RbNa3Pa4O12 [Im-3, No. 204]
functional: DFT-r2SCAN
average partial charge on rubidium by Bader partitioning: 0.82 e
average partial charge on sodium by Bader partitioning: 0.89 e
average partial charge on protactinium by Bader partitioning: 2.96 e
average partial charge on oxygen by Bader partitioning: -1.28 e

LaAgAu2 [Fm-3m, No. 225]
functional: DFT-r2SCAN
volume-normalized absorption cross section of a small nanosphere in water (400–700 nm): 30 μm²/μm³
volume-normalized absorption cross section of a small nanosphere in water (700–1350 nm): 4.7 μm²/μm³

K2PbUS4 [P2/m, No. 10]
functional: r2SCAN+rVV10
n-type DOS effective mass: 4.4 m_e
effective conduction band density of states (300 K): 2.3e+20 per cm³
energy separation to the next conduction band of the same spin: 0.07 eV
hole effective mass: 2.6 m_e
DOS effective mass m*_DOS (holes): 5.4 m_e
effective density of states for holes at room temperature: 3.2e+20 per cm³

MgTaPd14 [P4/mmm, No. 123]
functional: DFT-r2SCAN
V/N: 15.1 A^3/atom

CdS (cadmium sulphide) [R3m, No. 160]
functional: r2SCAN+rVV10
n-type DOS effective mass: 0.16 m_e
effective conduction band density of states (300 K): 1.6e+18 per cm³
energy of the next conduction band above the lowest one: 1.45 eV
hole effective mass: 1.1 m_e
DOS effective mass m*_DOS (holes): 2.0 m_e
effective density of states for holes at room temperature: 7.1e+19 per cm³
experiment: CdS (phase not stated): hole mass 0.8 m_e (weighted average)

CsCO2N5 [C2/c, No. 15]
functional: r2SCAN shifted to the HSE06 gap
refractive index (589 nm, 52° from c): 1.64
refractive index n along [010] at λ = 589 nm: 1.76
principal refractive index at 589 nm (37° from a): 1.84

LaPdSiN [P4/nmm]
functional: DFT-r2SCAN
wavelength of the reflectance dip: 470 nm
dip reflectivity R_dip: 25 %

Li4MnSiO6 [C2]
functional: r2SCAN+U
NN Si–O separation: 1.79 angstrom
NN Mn–O separation: 1.89 angstrom
NN Li–O separation: 1.98 angstrom